DFT results

the near-interfacial P_Si defect with H incorporated in Si4O5N2-on-Si(001) (7.7 Å into the Si from interface 1) was studied in DFT-HSE06 (remark: one site in one model; its depth differs with its charge; this method missed its lab check), where its Fermi-contact term A_iso for Si-29, atom of highest spin density, q = +1 equals -223.4 MHz.

a Ge vacancy near the SiO2/Si0.5Ge0.5(001) interface (Si0.5Ge0.5 strained to Si) (6.4 Å into the Si0.5Ge0.5 from interface 1, at a site bonded to 2 Ge + 2 Si) was studied in DFT-HSE06 (remark: one site in one model; this method missed its lab check), where its Fermi-contact term A_iso for Si-29, atom of highest spin density, q = -3 equals -354.1 MHz.